{"compound": "Al₂CuPt", "space_group": "Fm3̄m, no. 225", "method": "LDA", "V/N [Å³ per atom]": 13.2}
{"compound": "Pd₃Fe₂Mn", "space_group": "P4/mmm, no. 123", "system": "in the MnFe₂Co₃ lattice", "method": "LDA (VWN)", "magnetic moment per atom [μB/atom]": 1.60}
{"compound": "ordered CdSe₀.₂Te₀.₈", "space_group": "R3m, no. 160", "method": "PBEsol", "enthalpy of formation [eV/atom]": -0.41}
{"compound": "L12 InPt₃", "space_group": "Pm3̄m, no. 221", "method": "r2SCAN", "a-axis lattice constant [angstrom]": 4.014, "mass per unit volume [g cm⁻³]": 17.97, "average nearest-neighbor distance [angstrom]": 2.838, "minimum pair distance r_min around Pt sites [angstrom]": 2.838, "expt.": "a = 3.99 Å (Cu3Au type), density 18.33 g/cm³ (yixunite, given as specific gravity)"}
{"compound": "PtNbSi₂", "space_group": "P4/nmm, no. 129", "system": "in the NbNiSi₂ lattice", "method": "PBEsol+DMFT", "maximum dynamically screened moment of a d shell in the paramagnetic state [Bohr magnetons]": 0.089, "instantaneous d-shell moment (maximum over sites) [Bohr magnetons]": 1.702, "QP mass enhancement": 1.060}
{"compound": "AuBa₂P", "space_group": "R3m, no. 160", "method": "TASK", "electron band mass [m₀]": 0.55}
{"compound": "MgLaSn", "space_group": "I4/mmm", "method": "HSE06", "electronic density of states near the Fermi level (within about 0.2 eV) [states/eV per atom]": 0.411}
{"compound": "SnTaMoSe₆", "space_group": "P3m1, no. 156", "method": "r2SCAN+rVV10", "lowest zone-center optical phonon frequency (negative if imaginary) [cm^-1]": 19.97}
{"compound": "Cu₂BaGeSe₄", "space_group": "I222, no. 23", "system": "+0.75% biaxial strain parallel to (001)", "method": "PBEsol", "lowest zone-center optical phonon frequency (negative if imaginary) [cm^-1]": -37.61}
{"compound": "Bi₂MnO₆", "space_group": "P3̄1m, no. 162", "method": "HISS", "remark": "not the ground state; doubtful", "highest Gamma-point phonon wavenumber of the calculated cell [cm^-1]": 630.5}
{"compound": "cubic perovskite rubidium magnesium chloride", "system": "+0.5% biaxial strain parallel to (110)", "method": "DD-r2SCANH", "computed energy band gap [eV]": 7.86}
{"compound": "ordered Mg₀.₅Hg₀.₂₅Zn₀.₂₅S", "space_group": "P4̄m2, no. 115", "method": "PET-MAD-S 1.6 (machine-learned potential)", "bulk modulus [GPa]": 61}
{"compound": "AgCoZr₄", "space_group": "P4/mmm, no. 123", "method": "r2SCAN+rVV10", "enthalpy of formation [eV/atom]": -0.16}
{"compound": "ordered Rb₀.₇₅K₀.₂₅BrF", "space_group": "Amm2, no. 38", "method": "PBEsol", "one-third of the trace of the high-frequency dielectric tensor": 2.857, "directionally averaged long-wavelength refractive index": 1.690}
{"compound": "Sn2ZrS3Se3", "space_group": "P3m1", "system": "at 2 GPa", "method": "sX-LDA", "computed energy band gap [eV]": 0.83}
{"compound": "TaZrSi", "space_group": "Fmmm", "method": "PBEsol", "remark": "doubtful: it relaxed to a cell whose proportions differ from the given one's by over 8%", "ρ(300 K) [μΩ-cm]": 26.9}